Calculated properties

HSE06 gives K4NiPdTe4 (C2/m) (remark: doubtful: it includes the strain energy of another functional's geometry) a ΔH$_{mix}$ relative to K$_{2}$PdTe$_{2}$ (Immm) and K$_{2}$NiTe$_{2}$ (Immm) of -2.095 meV/atom.